Crystal & Symmetry & System & Functional & Result \\
\hline
Pt4Cu3Sn & R-3m & - & a learned potential, at 300 K with vibrations, on a structure that the potential relaxed and DFT didn't & volume at 300 K with vibrations by a learned potential 14.58 Å³ per atom \\
Rb$_3$Ba$_2$WReSiO$_{12}$ & P$\bar{1}$, triclinic & gap: HSE06, wavelength: 589, thickness: 500 & r2SCAN with independent particles and HSE06's gap & absorption coefficient at 589 nm 0.00 per μm; limiting solar efficiency of a film 500 nm thick 2.1 %; electronic permittivity by independent particles 2.86; Abbe number 34.0 \\